Relaxed structures from a DFT study of Re on Pt's site at the 1/2⟨110⟩ 60° dislocation in Pt (Fm-3m)

They can include metastable forms and reference structures, such as a clean host or a free molecule. Learned potentials proposed many of the starting structures, and made any amorphous part.

The defect in the dipole's cell (Pt629Re), relaxed in PBEsol with the first 432 atoms held:
630
Lattice="42.2779 0 -0.6929 1.1936 27.1104 0.6847 0 0 8.3149" pbc="T T T"
Pt 24.826 0.915 -0.37
Pt 29.762 0.766 -0.285
Pt 19.886 1.14 -0.294
Pt 26.504 3.087 -0.287
Pt 14.929 1.365 -0.198
Pt 28.166 5.28 -0.194
Pt 23.306 5.441 -0.23
Pt 25.012 7.633 -0.173
Pt 31.406 2.979 -0.138
Pt 41.211 3.319 -0.053
Pt 34.724 0.798 -0.013
Pt 39.685 1.034 0.012
Pt 36.293 3.096 -0.031
Pt 23.578 12.271 -0.046
Pt 20.491 14.74 0.061
Pt 22.11 16.962 0.119
Pt 6.497 8.136 0.16
Pt 23.827 19.183 0.162
Pt 19.104 19.406 0.208
Pt 25.807 21.382 0.175
Pt 20.867 21.591 0.25
Pt 27.601 23.53 0.167
Pt 29.29 25.69 0.233
Pt 3.283 10.302 0.276
Pt 22.611 23.738 0.27
Pt 24.325 25.874 0.278
Pt 1.832 7.935 0.397
Pt 19.376 26.111 0.375
Pt 3.902 3.552 0.641
Pt 0.425 5.613 0.55
Pt 34.325 25.638 0.584
Pt 2.385 1.282 0.67
Pt 5.384 5.79 0.67
Pt 7.409 1.505 0.841
Pt 42.799 23.824 0.782
Pt 39.347 25.862 0.753
Pt 27.291 0.828 1.023
Pt 22.359 1.022 1.047
Pt 17.409 1.259 1.143
Pt 24.053 3.176 1.091
Pt 12.444 1.446 1.191
Pt 28.954 3.017 1.151
Pt 19.124 3.394 1.151
Pt 9.064 3.68 1.159
Pt 25.738 5.352 1.16
Pt 20.866 5.542 1.173
Pt 15.929 5.752 1.247
Pt 22.625 7.728 1.214
Pt 32.248 0.738 1.261
Pt 33.849 3.011 1.324
Pt 14.135 3.605 1.255
Pt 10.762 5.854 1.346
Pt 17.899 7.949 1.26
Pt 13.284 8.148 1.343
Pt 24.306 9.941 1.27
Pt 19.616 10.17 1.302
Pt 37.2 0.908 1.405
Pt 42.171 1.156 1.377
Pt 38.747 3.204 1.353
Pt 8.763 8.133 1.436
Pt 14.958 10.408 1.369
Pt 21.236 12.392 1.36
Pt 16.558 12.638 1.411
Pt 22.828 14.614 1.423
Pt 2.049 26.11 1.411
Pt 7.009 26.345 1.436
Pt 10.299 10.499 1.458
Pt 11.866 12.784 1.473
Pt 18.149 14.861 1.467
Pt 13.451 15.044 1.499
Pt 8.742 15.061 1.545
Pt 19.773 17.083 1.526
Pt 15.062 17.283 1.539
Pt 10.327 17.362 1.539
Pt 7.154 19.589 1.536
Pt 3.893 21.74 1.505
Pt 8.726 21.892 1.52
Pt 5.439 24.047 1.453
Pt 5.625 10.413 1.583
Pt 7.17 12.741 1.56
Pt 4.032 14.919 1.631
Pt 5.595 17.263 1.58
Pt 21.477 19.298 1.577
Pt 2.381 19.417 1.591
Pt 16.719 19.502 1.596
Pt 11.931 19.631 1.558
Pt 23.322 21.483 1.603
Pt 13.566 21.857 1.617
Pt 25.098 23.625 1.606
Pt 10.327 24.161 1.561
Pt 26.805 25.769 1.621
Pt 4.186 8.041 1.68
Pt 18.426 21.693 1.653
Pt 20.14 23.853 1.695
Pt 15.229 24.049 1.711
Pt 31.791 25.648 1.723
Pt 21.849 25.993 1.715
Pt 11.971 26.372 1.709
Pt 16.908 26.219 1.792
Pt 2.878 5.714 1.933
Pt 1.406 3.435 2.005
Pt 4.893 1.414 2.082
Pt 36.84 25.73 2.113
Pt 41.839 25.987 2.124
Pt 6.46 3.672 2.175
Pt 24.826 0.915 2.402
Pt 29.762 0.766 2.487
Pt 19.886 1.14 2.478
Pt 9.943 1.492 2.474
Pt 26.504 3.087 2.484
Pt 21.594 3.28 2.498
Pt 23.306 5.441 2.541
Pt 14.929 1.365 2.573
Pt 31.406 2.979 2.634
Pt 16.637 3.508 2.587
Pt 28.166 5.28 2.577
Pt 18.411 5.65 2.59
Pt 8.079 5.824 2.644
Pt 25.012 7.633 2.599
Pt 20.252 7.835 2.617
Pt 36.293 3.096 2.741
Pt 41.211 3.319 2.719
Pt 11.615 3.668 2.662
Pt 13.394 5.828 2.683
Pt 15.576 8.061 2.684
Pt 21.955 10.049 2.667
Pt 17.285 10.295 2.717
Pt 23.578 12.271 2.726
Pt 34.724 0.798 2.759
Pt 39.685 1.034 2.783
Pt 11.017 8.177 2.773
Pt 12.629 10.482 2.798
Pt 18.898 12.518 2.77
Pt 14.214 12.732 2.826
Pt 20.491 14.74 2.833
Pt 2.986 23.939 2.84
Pt 4.534 26.236 2.789
Pt 6.497 8.136 2.932
Pt 7.97 10.47 2.898
Pt 9.519 12.784 2.899
Pt 15.803 14.967 2.87
Pt 11.096 15.078 2.904
Pt 22.11 16.962 2.891
Pt 17.423 17.193 2.923
Pt 7.96 17.331 2.938
Pt 12.695 17.344 2.923
Pt 23.827 19.183 2.934
Pt 4.767 19.512 2.939
Pt 9.541 19.634 2.925
Pt 25.807 21.382 2.947
Pt 1.466 21.637 2.916
Pt 6.312 21.83 2.886
Pt 11.142 21.902 2.95
Pt 27.601 23.53 2.939
Pt 7.883 24.131 2.87
Pt 9.486 26.403 2.935
Pt 3.283 10.302 3.048
Pt 4.817 12.664 3.001
Pt 6.387 15.004 2.968
Pt 3.231 17.173 3.01
Pt 19.104 19.406 2.98
Pt 14.325 19.58 2.967
Pt 20.867 21.591 3.021
Pt 15.994 21.783 3.035
Pt 22.611 23.738 3.042
Pt 12.779 24.121 3.044
Pt 29.29 25.69 3.004
Pt 24.325 25.874 3.05
Pt 17.681 23.958 3.103
Pt 19.376 26.111 3.147
Pt 1.832 7.935 3.169
Pt 14.443 26.308 3.173
Pt 0.425 5.613 3.322
Pt 2.385 1.282 3.441
Pt 3.902 3.552 3.412
Pt 5.385 5.79 3.442
Pt 34.325 25.638 3.356
Pt 39.347 25.862 3.524
Pt 7.409 1.505 3.613
Pt 42.799 23.824 3.553
Pt 27.291 0.828 3.794
Pt 22.359 1.022 3.818
Pt 17.409 1.259 3.915
Pt 28.954 3.017 3.923
Pt 24.053 3.176 3.863
Pt 19.124 3.394 3.923
Pt 9.064 3.68 3.931
Pt 25.738 5.352 3.931
Pt 20.866 5.543 3.944
Pt 32.248 0.738 4.032
Pt 12.444 1.446 3.963
Pt 14.135 3.605 4.027
Pt 15.929 5.752 4.018
Pt 22.625 7.728 3.986
Pt 17.9 7.949 4.032
Pt 24.306 9.941 4.042
Pt 42.171 1.156 4.149
Pt 33.849 3.011 4.096
Pt 38.747 3.204 4.125
Pt 10.763 5.854 4.118
Pt 13.284 8.148 4.114
Pt 19.616 10.17 4.074
Pt 14.958 10.408 4.14
Pt 21.236 12.392 4.132
Pt 37.2 0.908 4.177
Pt 8.763 8.133 4.208
Pt 10.299 10.499 4.23
Pt 16.558 12.638 4.183
Pt 11.866 12.784 4.245
Pt 22.828 14.614 4.195
Pt 18.149 14.861 4.239
Pt 5.439 24.047 4.225
Pt 2.049 26.11 4.182
Pt 7.009 26.345 4.208
Pt 7.17 12.741 4.331
Pt 13.451 15.044 4.271
Pt 8.742 15.061 4.316
Pt 19.773 17.083 4.298
Pt 15.062 17.283 4.311
Pt 10.327 17.362 4.311
Pt 21.477 19.298 4.349
Pt 7.153 19.589 4.308
Pt 11.931 19.631 4.33
Pt 3.893 21.74 4.277
Pt 8.726 21.892 4.292
Pt 10.327 24.161 4.332
Pt 5.625 10.413 4.355
Pt 4.032 14.919 4.403
Pt 5.595 17.263 4.352
Pt 2.381 19.417 4.362
Pt 16.719 19.502 4.367
Pt 23.322 21.483 4.375
Pt 18.426 21.693 4.425
Pt 13.566 21.857 4.389
Pt 25.097 23.625 4.377
Pt 26.805 25.769 4.392
Pt 4.186 8.041 4.452
Pt 20.14 23.853 4.467
Pt 15.229 24.049 4.482
Pt 31.791 25.648 4.495
Pt 21.849 25.992 4.487
Pt 11.971 26.372 4.48
Pt 16.908 26.219 4.564
Pt 2.878 5.714 4.705
Pt 1.406 3.435 4.777
Pt 4.894 1.414 4.854
Pt 6.46 3.672 4.947
Pt 36.84 25.729 4.884
Pt 41.839 25.987 4.895
Pt 24.826 0.915 5.174
Pt 19.886 1.14 5.25
Pt 9.943 1.492 5.246
Pt 29.762 0.766 5.259
Pt 14.929 1.365 5.345
Pt 26.504 3.087 5.256
Pt 21.594 3.28 5.27
Pt 28.166 5.28 5.349
Pt 23.306 5.441 5.313
Pt 31.406 2.979 5.406
Pt 16.638 3.508 5.359
Pt 11.615 3.668 5.433
Pt 18.412 5.65 5.362
Pt 8.079 5.824 5.416
Pt 25.012 7.633 5.37
Pt 20.252 7.835 5.389
Pt 21.955 10.049 5.439
Pt 34.724 0.798 5.53
Pt 36.293 3.096 5.513
Pt 41.211 3.319 5.491
Pt 13.394 5.828 5.455
Pt 15.576 8.061 5.456
Pt 11.017 8.177 5.545
Pt 17.285 10.295 5.489
Pt 23.578 12.271 5.498
Pt 18.898 12.518 5.542
Pt 39.685 1.034 5.555
Pt 12.629 10.482 5.569
Pt 14.214 12.732 5.597
Pt 20.491 14.74 5.604
Pt 15.803 14.967 5.641
Pt 2.986 23.939 5.612
Pt 7.883 24.131 5.642
Pt 4.534 26.236 5.56
Pt 6.497 8.136 5.703
Pt 7.97 10.47 5.67
Pt 9.519 12.784 5.67
Pt 6.387 15.004 5.739
Pt 11.096 15.078 5.675
Pt 22.11 16.962 5.663
Pt 17.423 17.193 5.695
Pt 7.96 17.331 5.71
Pt 12.695 17.344 5.695
Pt 23.827 19.183 5.705
Pt 4.767 19.512 5.711
Pt 9.541 19.634 5.697
Pt 14.325 19.58 5.739
Pt 25.806 21.382 5.718
Pt 1.465 21.637 5.688
Pt 6.312 21.83 5.658
Pt 11.142 21.902 5.722
Pt 27.6 23.529 5.711
Pt 9.486 26.403 5.706
Pt 3.283 10.302 5.819
Pt 4.817 12.664 5.772
Pt 3.231 17.173 5.782
Pt 19.104 19.406 5.751
Pt 20.867 21.591 5.793
Pt 15.994 21.783 5.807
Pt 22.61 23.738 5.813
Pt 12.779 24.121 5.815
Pt 29.29 25.69 5.776
Pt 24.325 25.874 5.822
Pt 1.832 7.935 5.94
Pt 17.68 23.958 5.875
Pt 19.376 26.111 5.919
Pt 14.443 26.308 5.944
Pt 0.425 5.613 6.093
Pt 34.325 25.638 6.127
Pt 2.385 1.282 6.213
Pt 3.902 3.552 6.184
Pt 5.385 5.79 6.213
Pt 42.799 23.824 6.325
Pt 39.347 25.862 6.296
Pt 7.409 1.505 6.384
Pt 27.291 0.828 6.566
Pt 22.359 1.022 6.59
Pt 24.053 3.176 6.634
Pt 17.409 1.259 6.687
Pt 12.444 1.446 6.735
Pt 28.954 3.017 6.695
Pt 19.124 3.394 6.695
Pt 9.064 3.68 6.702
Pt 25.738 5.352 6.703
Pt 20.866 5.543 6.716
Pt 32.248 0.738 6.804
Pt 14.135 3.605 6.798
Pt 15.929 5.752 6.79
Pt 22.625 7.728 6.758
Pt 17.9 7.949 6.803
Pt 24.306 9.941 6.814
Pt 19.616 10.17 6.846
Pt 37.2 0.908 6.948
Pt 42.171 1.156 6.921
Pt 33.849 3.011 6.867
Pt 38.747 3.204 6.897
Pt 10.762 5.854 6.889
Pt 13.284 8.148 6.886
Pt 14.958 10.408 6.912
Pt 21.236 12.392 6.904
Pt 8.763 8.133 6.98
Pt 10.299 10.499 7.002
Pt 16.558 12.638 6.954
Pt 11.866 12.784 7.017
Pt 22.828 14.614 6.966
Pt 18.149 14.861 7.011
Pt 13.451 15.044 7.042
Pt 3.893 21.74 7.048
Pt 5.439 24.047 6.996
Pt 2.049 26.11 6.954
Pt 7.009 26.345 6.979
Pt 5.625 10.413 7.126
Pt 7.17 12.741 7.103
Pt 8.742 15.061 7.088
Pt 19.773 17.083 7.07
Pt 5.595 17.263 7.123
Pt 15.062 17.283 7.083
Pt 10.327 17.362 7.083
Pt 21.477 19.298 7.12
Pt 2.381 19.417 7.134
Pt 16.719 19.502 7.139
Pt 7.153 19.589 7.08
Pt 11.931 19.631 7.101
Pt 23.322 21.483 7.147
Pt 8.726 21.892 7.063
Pt 25.097 23.625 7.149
Pt 10.327 24.161 7.104
Pt 4.186 8.041 7.224
Pt 4.032 14.919 7.174
Pt 18.426 21.693 7.196
Pt 13.566 21.857 7.16
Pt 20.14 23.853 7.239
Pt 26.805 25.769 7.164
Pt 15.229 24.049 7.254
Pt 31.791 25.648 7.266
Pt 21.849 25.992 7.259
Pt 16.908 26.219 7.336
Pt 11.971 26.372 7.252
Pt 1.406 3.435 7.549
Pt 2.878 5.714 7.477
Pt 4.893 1.414 7.625
Pt 6.46 3.672 7.718
Pt 36.84 25.729 7.656
Pt 41.839 25.987 7.667
Pt 9.943 1.492 8.018
Pt 21.594 3.28 8.042
Pt 16.637 3.508 8.131
Pt 18.411 5.65 8.134
Pt 11.615 3.668 8.205
Pt 8.079 5.824 8.187
Pt 13.393 5.828 8.227
Pt 20.252 7.835 8.16
Pt 15.576 8.061 8.227
Pt 21.955 10.049 8.211
Pt 11.017 8.177 8.317
Pt 17.285 10.295 8.261
Pt 12.629 10.482 8.341
Pt 18.898 12.518 8.314
Pt 4.533 26.236 8.332
Pt 7.97 10.47 8.442
Pt 14.214 12.732 8.369
Pt 9.519 12.784 8.442
Pt 15.803 14.967 8.413
Pt 11.096 15.078 8.447
Pt 6.312 21.83 8.429
Pt 2.986 23.939 8.384
Pt 7.883 24.131 8.414
Pt 4.817 12.664 8.544
Pt 6.387 15.004 8.511
Pt 17.423 17.193 8.467
Pt 7.96 17.331 8.482
Pt 12.695 17.344 8.467
Pt 4.767 19.512 8.483
Pt 9.541 19.634 8.468
Pt 14.325 19.58 8.511
Pt 1.465 21.637 8.46
Pt 11.142 21.902 8.493
Pt 9.485 26.403 8.478
Pt 3.231 17.173 8.554
Pt 15.994 21.783 8.578
Pt 17.68 23.958 8.647
Pt 12.779 24.121 8.587
Pt 14.443 26.308 8.716
Pt 40.859 10.073 -0.261
Pt 42.4 12.443 -0.333
Pt 39.252 14.579 -0.255
Pt 39.348 7.723 -0.167
Pt 36.135 9.898 -0.156
Pt 37.716 12.211 -0.206
Pt 33.007 5.254 -0.097
Pt 37.837 5.404 -0.082
Pt 29.798 7.505 -0.134
Pt 34.577 7.566 -0.113
Pt 31.409 9.792 -0.115
Pt 26.67 9.854 -0.117
Pt 28.282 12.097 -0.076
Pt 33.008 12.13 -0.122
Pt 29.866 14.362 -0.053
Re 34.552 14.41 -0.134
Pt 25.169 14.495 0.011
Pt 31.412 16.655 -0.039
Pt 32.96 18.991 -0.023
Pt 26.767 16.726 0.052
Pt 28.439 18.989 0.077
Pt 30.99 21.288 0.074
Pt 32.677 23.461 0.273
Pt 36.347 21.343 0.758
Pt 37.828 23.59 0.782
Pt 41.306 21.53 0.87
Pt 39.894 19.207 1.021
Pt 40.055 12.328 1.122
Pt 41.605 14.701 1.063
Pt 38.435 16.836 1.143
Pt 30.592 5.237 1.245
Pt 27.405 7.558 1.228
Pt 41.733 7.829 1.163
Pt 38.5 9.965 1.189
Pt 35.338 12.182 1.214
Pt 36.88 14.47 1.183
Pt 35.419 5.316 1.308
Pt 40.266 5.506 1.277
Pt 32.192 7.515 1.268
Pt 36.961 7.636 1.256
Pt 29.039 9.796 1.271
Pt 33.773 9.832 1.255
Pt 30.639 12.069 1.29
Pt 25.927 12.168 1.324
Pt 32.239 14.36 1.27
Pt 33.768 16.634 1.271
Pt 35.229 18.991 1.251
Pt 27.515 14.405 1.368
Pt 29.093 16.658 1.397
Pt 30.704 18.968 1.418
Pt 24.439 16.839 1.475
Pt 26.149 19.072 1.508
Pt 28.348 21.31 1.508
Pt 30.123 23.471 1.532
Pt 33.656 21.31 1.569
Pt 0.936 10.184 1.744
Pt 2.469 12.557 1.679
Pt 0.866 17.069 1.684
Pt 35.274 23.469 2.022
Pt 40.326 23.709 2.187
Pt 42.272 19.314 2.336
Pt 38.855 21.429 2.258
Pt 42.401 12.442 2.439
Pt 40.788 16.956 2.448
Pt 40.859 10.073 2.513
Pt 39.255 14.585 2.519
Pt 37.541 19.107 2.506
Pt 29.801 7.509 2.636
Pt 39.348 7.723 2.605
Pt 36.133 9.889 2.616
Pt 37.695 12.227 2.567
Pt 34.562 14.401 2.596
Pt 36.109 16.742 2.618
Pt 33.007 5.252 2.673
Pt 37.839 5.399 2.687
Pt 34.58 7.56 2.657
Pt 31.403 9.778 2.656
Pt 26.668 9.853 2.654
Pt 28.278 12.097 2.696
Pt 32.981 12.073 2.659
Pt 29.865 14.355 2.718
Pt 31.432 16.634 2.728
Pt 32.959 18.993 2.747
Pt 25.164 14.496 2.78
Pt 26.766 16.727 2.823
Pt 28.438 18.989 2.849
Pt 30.98 21.287 2.847
Pt 32.675 23.461 3.044
Pt 1.682 14.816 3.074
Pt 36.353 21.355 3.529
Pt 41.307 21.53 3.642
Pt 37.834 23.592 3.552
Pt 41.622 14.703 3.834
Pt 39.897 19.208 3.793
Pt 41.733 7.828 3.935
Pt 40.05 12.332 3.891
Pt 38.45 16.843 3.916
Pt 30.591 5.237 4.016
Pt 40.265 5.506 4.049
Pt 32.192 7.506 4.042
Pt 27.406 7.557 3.999
Pt 36.966 7.619 4.028
Pt 29.033 9.794 4.044
Pt 33.771 9.808 4.029
Pt 38.495 9.968 3.958
Pt 35.335 12.151 4.004
Pt 36.898 14.486 3.972
Pt 35.222 19.017 4.027
Pt 35.417 5.312 4.08
Pt 30.625 12.061 4.063
Pt 25.924 12.166 4.096
Pt 27.498 14.406 4.139
Pt 32.217 14.351 4.06
Pt 33.763 16.665 4.06
Pt 29.097 16.652 4.164
Pt 24.44 16.838 4.247
Pt 30.703 18.961 4.186
Pt 26.148 19.072 4.28
Pt 28.347 21.31 4.28
Pt 33.671 21.324 4.34
Pt 30.122 23.471 4.305
Pt 0.936 10.184 4.515
Pt 2.468 12.558 4.451
Pt 0.869 17.071 4.455
Pt 35.283 23.476 4.796
Pt 38.853 21.429 5.032
Pt 40.326 23.708 4.96
Pt 42.272 19.313 5.109
Pt 42.4 12.441 5.21
Pt 40.79 16.955 5.222
Pt 40.859 10.072 5.28
Pt 37.692 12.229 5.341
Pt 39.254 14.584 5.287
Pt 37.54 19.104 5.277
Pt 33.006 5.253 5.447
Pt 29.8 7.508 5.409
Pt 34.579 7.56 5.431
Pt 39.349 7.723 5.376
Pt 31.403 9.778 5.428
Pt 26.668 9.853 5.428
Pt 36.133 9.892 5.388
Pt 32.979 12.074 5.414
Pt 34.549 14.409 5.446
Pt 36.109 16.741 5.371
Pt 37.838 5.4 5.464
Pt 28.278 12.098 5.468
Pt 29.865 14.357 5.488
Pt 31.431 16.641 5.503
Pt 32.954 19.005 5.521
Pt 25.165 14.496 5.557
Pt 26.766 16.727 5.595
Pt 28.438 18.989 5.619
Pt 30.988 21.289 5.615
Pt 32.678 23.461 5.816
Pt 1.683 14.815 5.85
Pt 36.346 21.342 6.305
Pt 37.83 23.59 6.325
Pt 41.306 21.529 6.413
Pt 41.605 14.7 6.605
Pt 39.893 19.205 6.566
Pt 41.733 7.829 6.707
Pt 38.501 9.966 6.725
Pt 40.054 12.328 6.658
Pt 38.437 16.834 6.69
Pt 30.591 5.238 6.788
Pt 40.266 5.506 6.821
Pt 32.191 7.514 6.815
Pt 27.405 7.557 6.77
Pt 36.961 7.637 6.799
Pt 29.039 9.796 6.817
Pt 33.773 9.83 6.803
Pt 30.639 12.07 6.835
Pt 35.332 12.189 6.795
Pt 36.877 14.475 6.762
Pt 33.763 16.635 6.844
Pt 35.227 18.986 6.797
Pt 35.418 5.317 6.852
Pt 25.927 12.168 6.868
Pt 27.515 14.405 6.91
Pt 32.234 14.364 6.851
Pt 29.093 16.658 6.933
Pt 24.44 16.838 7.019
Pt 30.704 18.971 6.958
Pt 26.149 19.072 7.051
Pt 28.349 21.309 7.052
Pt 33.661 21.31 7.111
Pt 30.123 23.471 7.077
Pt 2.468 12.556 7.223
Pt 0.867 17.069 7.228
Pt 0.936 10.184 7.287
Pt 35.276 23.469 7.566
Pt 40.327 23.71 7.73
Pt 38.856 21.434 7.801
Pt 42.271 19.313 7.88
Pt 40.785 16.955 7.993
Pt 37.54 19.094 8.052
Pt 36.083 16.683 8.153
Pt 1.678 14.815 8.619
